## Si: silicon with 2 B added and 1 Si removed, structure 88dee1
PBEsol results
energy change from the start: 0.06 eV